First-principles data

- CsRb2KH4 (P4/mmm), -3% biaxial strain in the (001) plane: r2SCAN meta-GGA volume per atom 26.3 A^3/atom
- PbHgSTe (Cm): PET-MAD-S 1.6 (machine-learned potential) lowest ω_opt(Γ) (< 0 if imaginary) -55.42 cm^-1
- AlBN2 (Pm), +1.5% biaxial strain in the (100) plane, other dimensions held: HSE06 hybrid DFT calculated direct band gap 4.498 eV
- copper mercury gallium telluride CuHg2GaTe4 (Cm): HSE06 hybrid DFT (remark: doubtful: the gap is so narrow that the bands may be inverted) hole effective mass (harmonic mean over directions) 0.128 m_0
- ZrVCr4 (F-43m): HSE06 hybrid DFT volume per atom 13.4 A^3/atom
- CsNaPH (P3m1), at p = 2 GPa: PBEsol+D4 static dielectric constant κ 9.5
- MoCo (P4/mmm), +2% biaxial strain in the (001) plane, other dimensions held: HSE06 hybrid DFT calculated bandgap energy 0.00 eV
- barium yttrium silver sulfide Ba2YAg5S6 (C2/m), biaxial ε∥ = -0.5%, (010) plane: DFT (PBEsol) energy difference ΔE with respect to the unstrained lattice 0.393 meV/atom, mean biaxial stress (tension positive) -0.572 GPa
- Mg2InN (R-3m): HSE03 volume per atom 17.1 A^3/atom
- La3YTe4F4 (P2/m): HSE06 hybrid DFT volume per atom 27.5 A^3/atom
- Zn4SSeTe2 (P3m1): DFT (PBEsol) elastic constant C13 33.83 GPa, elastic constant C33 114.3 GPa, elastic constant C44 21.38 GPa, VRH Poisson's ratio 0.305, longitudinal wave velocity of the polycrystalline aggregate 4.145 km s⁻¹, polycrystalline shear wave velocity 2.195 km s⁻¹
- intermetallic Ta2Ni3Rh (R-3m): HSE06 hybrid DFT volume per atom 13.3 A^3/atom
- NaAlAsH (P6_3mc), uniaxial [11-20] strain of +2%, laterally clamped: DFT (PBEsol) lowest ω_opt(Γ) (< 0 if imaginary) 55.79 cm^-1, average high-frequency dielectric constant 6.720, isotropically averaged refractive index n(λ → ∞) 2.592
- OsHBr6 (C2/m), at p = 8 GPa: mBEEF highest spin magnetic moment among all atomic sites 1.522 Bohr magnetons
- strontium magnesium aluminum germanide SrMgAl2Ge2 (P-3m1): r2SCAN meta-GGA ρ(300 K) 19.8 μΩ·cm
- rhombohedral potassium metaniobate, [1-100] axis strained uniaxially by -1.5%: r2SCAN meta-GGA lowest ω_opt(Γ) (< 0 if imaginary) 103.3 cm^-1, average high-frequency dielectric constant 4.884, isotropically averaged refractive index n(λ → ∞) 2.210; vs measured: unstrained KNbO3 (Amm2): electronic permittivity = 4.5 (single crystal, at 1060 nm, square of refractive index at 1.06 um), refractive index = 2.3